{"formula": "Pt₁₅HfSe₁₆", "sg": "Fmm2", "xc": "r2SCAN", "ρ [g/cm^3]": 10.33, "E_compound − E_competing phases [meV per atom]": 99, "cohesive energy of the solid [eV per atom]": 4.54, "density of states at the Fermi level [per eV per atom]": 0.24}
{"formula": "Tb4RuGa12", "sg": "Im-3m", "xc": "r2SCAN", "ρ [g/cm^3]": 8.31, "E_compound − E_competing phases [meV per atom]": 19, "density of states at the Fermi level [per eV per atom]": 0.45}
{"formula": "Ti2Ta2In", "sg": "R-3m", "xc": "r2SCAN", "ρ [g/cm^3]": 10.45, "E_compound − E_competing phases [meV per atom]": 134, "cohesive energy of the solid [eV per atom]": 5.55, "density of states at the Fermi level [per eV per atom]": 1.24}
{"formula": "ordered NbW₂.₅Mo₂.₅", "sg": "C2/m", "xc": "r2SCAN", "ρ [g/cm^3]": 13.64, "E_compound − E_competing phases [meV per atom]": 10, "cohesive energy of the solid [eV per atom]": 6.80, "density of states at the Fermi level [per eV per atom]": 0.43}
{"formula": "Ba₂La₃Si₇", "sg": "Cmcm", "xc": "r2SCAN", "ρ [g/cm^3]": 4.80, "E_compound − E_competing phases [meV per atom]": 67, "cohesive energy of the solid [eV per atom]": 4.66, "density of states at the Fermi level [per eV per atom]": 0.61}
{"formula": "Tm₅Rh₄Ge₁₀", "sg": "P4/mbm", "xc": "r2SCAN", "ρ [g/cm^3]": 9.35, "E_compound − E_competing phases [meV per atom]": -7, "density of states at the Fermi level [per eV per atom]": 0.34}
{"formula": "Ti₃Fe₂Si₃", "sg": "P6₃/mcm", "xc": "r2SCAN", "ρ [g/cm^3]": 5.24, "E_compound − E_competing phases [meV per atom]": 73, "cohesive energy of the solid [eV per atom]": 5.28, "density of states at the Fermi level [per eV per atom]": 0.69}
{"formula": "YFeAl₅", "sg": "P4/mmm", "xc": "r2SCAN", "ρ [g/cm^3]": 3.79, "E_compound − E_competing phases [meV per atom]": 37, "cohesive energy of the solid [eV per atom]": 4.17, "density of states at the Fermi level [per eV per atom]": 0.28}